First-principles data

| Formula | Symmetry | System | Functional | Remark | Result |
|---|---|---|---|---|---|
| TiAlCsO₄ | Pna2₁ | H interstitial (Hᵢ) | r2SCAN, against HSE06's band edges | - | defect's donor level, below the conduction-band bottom 1.84 eV; defect's acceptor level, above the valence-band top 4.38 eV; defect's deepest level, from the nearer band edge 1.84 eV; formation energy of interstitial H⁺ at the valence-band top, from H2 gas -2.30 eV |
| Co₄Mo₃NbSi₄ | Pm | - | DFT (r2SCAN) | - | shear modulus 126 GPa; Young's modulus 322 GPa |
| Al2WO6 | Pbcn | - | r2SCAN+U | - | formation energy -2.8 eV/atom |
| ordered Sn₀.₇₅Ge₀.₂₅S₂ | R-3m | - | r2SCAN+rVV10 | - | bulk modulus 36 GPa |
| Ruddlesden-Popper Sr3Fe2O6 | I4/mmm | - | DFT (r2SCAN) | - | bulk modulus 120 GPa |
| Ag2S | P212121 | (110) surface | DFT (r2SCAN) | - | surface energy 0.4 J/m2 |
| Al₈TiC₇ | R-3m | - | DFT (r2SCAN) | - | bulk modulus 180 GPa |
| Ni14In7WTe14 | P63/m | - | r2SCAN+rVV10 | - | volume 20 Å³/atom |
| N₈O₁₆P₈ClF₄₇ | Amm2 | - | HSE06+D3 | - | density 2.50 g/cm³; energy above competing phases 19 meV/atom |
| BaLi₂S₂ | I4/mmm | - | DFT (r2SCAN) | - | shear modulus 29 GPa; Young's modulus 73 GPa |
| W₄NiS₈ | P6₃mc | neutral Ni vacancy (V_Ni), Ni-rich regime | DFT (r2SCAN) | - | formation energy -0.7 eV |
| MgTiON | P4/nmm | - | DFT (r2SCAN) | - | density 4.51 g/cm³; energy above competing phases 36 meV/atom; cohesive energy 5.93 eV/atom; states at Fermi level 0.24 per eV per atom |
| Ga₄ZnCo₂Ge | P-1 | (-111) surface | DFT (r2SCAN) | on the CoGaGe side of (−111), nearest to Co | barrier to splitting gaseous H2 in r2SCAN 0.1 eV |
| Sn₃HgLi₄F₁₈ | R-3 | (10-11) surface | r2SCAN+rVV10 | - | surface energy 0.6 J/m2 |
| Hf₅Lu₇K₆CsO₂₄ | C2/m | - | DFT (r2SCAN) | - | formation energy -3.3 eV/atom |
| potassium ditungstate | Cmce | - | an optimally tuned hybrid (PBE-based, with a spin-orbit correction) | - | calculated excess of the least direct gap over the band gap, by the optimally tuned hybrid 0.03 eV |
| Y₈O₁₂F₂ | C2/m | - | a learned potential, at 300 K with vibrations, on a structure that the potential relaxed and DFT didn't | - | volume at 300 K with vibrations by a learned potential 13.20 Å³ per atom |
| Au₄Ca₂K | I4/mmm | - | DFT-PBEsol | - | shear modulus 17 GPa; Young's modulus 46 GPa |
| WCaSr₂O₆ | P2₁/c | Ru interstitial (Ruᵢ) | r2SCAN, against HSE06's band edges | - | defect's donor level, below the conduction-band bottom 1.38 eV; defect's deepest level, from the nearer band edge 2.26 eV |
| Ti3W3C2N4 | P63/mmc | - | DFT (r2SCAN) | - | bulk modulus 346 GPa |
| GaNaSe₂ | I4/mcm | - | DFT (r2SCAN) | - | calculated band gap 2.1 eV |
| HfSc₂N | R-3m | - | DFT (r2SCAN) | the magnetic order is undecided | largest atomic moment 0.40 μB; magnetisation 0.00 T; size of the spin polarisation at Fermi level 0.00 %; lead of parallel spins over the best other order -2 meV per magnetic atom |
| Hf₂SrLi₂N₄ | R-3m | - | DFT (r2SCAN) | - | volume 12 Å³/atom |
| TiHf₂BaN₄ | R-3m | - | DFT (r2SCAN) | - | magnetic moment 0.0 μB/atom |